DFT results

LDA on r²SCAN+rVV10 geometries run on a free-standing (110) film of 2 cation layers cut from tetragonal (P42/nmc) ZrO2, indexed on a 3.6 × 3.6 × 5.2 Å cell, in-plane lattice relaxed, with areas as cut, bare (remark: not checked against measurements; the film left that phase as it relaxed, and what it became depends on the search) finished: surface excess energy per unit area relative to the parent crystal, averaged over both sides = 0.932 J/m², ΔE vs. bulk monoclinic (P21/c) = 823.9 meV per cation, magnitude of the vacuum-level step across the film = 0.00 eV